An O atom (neighbours Ga at 1.88 Å (which has 4 O), Zn at 1.99 Å (4 O), Zn at 2.11 Å (4 O), In at 2.26 Å (5 O); 1.75 Å from the defect) at an O vacancy (charge +2; the missing O was bonded to 1 In and 2 Zn; nearest metals In at 2.2 Å, Zn at 2.4 Å, Zn at 2.5 Å, Ga at 2.7 Å and Ga at 2.8 Å) in amorphous InGaZnO4 (a-InGaZnO4) was studied in r²SCAN with a full core hole (remark: such values missed their lab check; a learned potential made the glass), where its ΔE_onset (O K-edge XAS, relative to the same atom without the defect) equals -0.16 eV and its O K-edge NEXAFS centroid shift referenced to the same atom without the defect equals 0.17 eV.